Computed values

When the (100) surface of Mo2Rh2Pt5 (C2/m) (16.5 Å film) is calculated with vdW-DF2, the vacuum work function is 5.4 eV.

We ran r2SCAN meta-GGA on Sc2ZrNiCu2Al3 (Amm2) (remark: doubtful) and found that its Hill shear modulus is 60.20 GPa, its modulus of elasticity (Hill average) is 154.4 GPa, its Poisson's ratio (Hill) is 0.282, its longitudinal sound velocity vl (polycrystalline) is 6.245 km s⁻¹, its polycrystalline transverse sound velocity is 3.440 km s⁻¹ and its Debye temperature from elastic constants is 450.7 K.

We ran GGA-PBEsol on Au substituting for Ag in Ag2HgSnSe2Te2 (C2) (1 in 8) and found that its ΔE_sub is 0.3 eV.

When a Si atom occupying a S lattice site (site 6 of 8) in ZnS (P3m1, No. 156) (substituted fraction x = 1/24) is calculated with GGA-PBEsol, the calculated maximum gap around the Fermi energy is 1.181 eV and the calculated E_gap (HOMO-LUMO) is 0.000 eV. As measured, undoped ZnS (phase not stated) has a band gap of 3.54 eV (298 K).

We ran optB88-vdW on a (101) film of ZrTiAg (about 10 Å thick, with Au for the outermost Ag) and found that its magnetic moment per atom is 0.1 μB per atom.

When Co3Pt4Ni2 (C2/m, No. 12) is calculated with r2SCAN meta-GGA (remark: doubtful), the density of states within about 0.2 eV of the Fermi energy is 0.759 states/eV per atom.

When PbGeGa2F10 (C2, No. 5) is calculated with SevenNet-0 (machine-learned potential), the highest zone-center phonon frequency of the computed cell is 545.0 cm⁻¹.

We ran HLE16 on B5P2AsSb2 (P1) and found that its calculated band-gap energy is 1.5 eV.

When Ag2AlBO4 (I-4) is calculated with r2SCAN meta-GGA, the volume per atom is 11 Å^3/atom.

We ran GGA-PBEsol on NbVCr4 (F-43m) and found that its volume per atom is 13 Å^3/atom.

When a NpIr2Si2(100) slab (P4/nmm, No. 129) (film 8.2 angstroms in thickness) is calculated with PET-OMat-S (machine-learned potential) (remark: not the ground state), the γ_surf is 1.7 J m⁻².

When a Nb2Rh3Zn(110) slab (P4/mmm, No. 123) (film 8.1 angstroms in thickness) is calculated with HSE06 hybrid DFT, the density of states within about 0.2 eV of the Fermi energy is 0.635 states/eV per atom.

When an Ag atom occupying a Rh lattice site in BaRhIrSn2 (P4/nmm, No. 129) (doped with 25% silver) is calculated with GGA-PBEsol, the density of states within about 0.4 eV of the Fermi energy is 0.673 states/eV per atom.

We ran revTPSS on a neutral C vacancy (next to 3 Mo and 3 W) in W3MoC4 (P-6m2) (32-atom cell, from the pure elements) (remark: doubtful: it includes the strain energy of another functional's geometry) and found that its E_f is 2.9 eV.

We ran TPSS on a Ge atom occupying a Ga lattice site in ScGaAl2N4 (Cmmm, No. 65) (substituted fraction x = 1/4) (remark: doubtful) and found that its net μ_spin per cell is 0.132 Bohr magnetons and its largest local magnetic moment (spin contribution) is 0.048 Bohr magnetons.

When a V2W(10-10) slab (P-3m1, No. 164) (film 7.3 angstroms in thickness) is calculated with v2-sregTM, the density of states within about 0.2 eV of the Fermi energy is 1.242 states/eV per atom.

We ran PET-OMat-S (machine-learned potential) on a TiCoGe(100) slab (Pnma, No. 62) (film 9.2 angstroms in thickness) and found that its γ_surf is 2.0 J m⁻².

When a BaPdP(100) slab (I4_1md, No. 109) (film 10.9 angstroms in thickness) is calculated with WC, the vacuum work function is 2.4 eV.

When an As atom occupying an O lattice site (next to 1 Ni) in Ba3NiO4 (R-3c, No. 167) (substituted fraction x = 1/16) is calculated with DD-PBE0, the calculated maximum gap around the Fermi energy is 1.699 eV, the calculated E_gap (HOMO-LUMO) is 1.699 eV, the net μ_spin per cell is 7 Bohr magnetons and the largest local magnetic moment (spin contribution) is 1.477 Bohr magnetons.

We ran optB88-vdW on a neutral F-site vacancy in Rb2CrF6 (Fm-3m, No. 225) (supercell size: 36 atoms) and found that its density of states within about 0.4 eV of the Fermi energy is 0.457 states/eV per atom, its spin polarization near EF is 100 %, its net μ_spin per cell is 9 Bohr magnetons and its largest local magnetic moment (spin contribution) is 2.284 Bohr magnetons.

We ran HSE06 hybrid DFT on a LuAgTe2(100) slab (P-42_1m, No. 113) (film 3.4 angstroms in thickness) and found that its calculated minimum vertical band gap is 1.754 eV.

We ran HSE06 hybrid DFT on a La2IrAg(11-20) slab (R-3m, No. 166) (film 12.6 angstroms in thickness) (remark: doubtful: it includes the strain energy of another functional's geometry) and found that its γ_surf is 0.9 J m⁻².

We ran r2SCAN meta-GGA on CaBi (P6_3/mmc, No. 194) and found that its ΔEf is -0.9 eV per atom.

We ran GGA-PBEsol on a Sn atom occupying a Bi lattice site in Sc4BBi2 (I4/mmm, No. 139) (substituted fraction x = 1/10) and found that its density of states within about 0.4 eV of the Fermi energy is 0.583 states/eV per atom.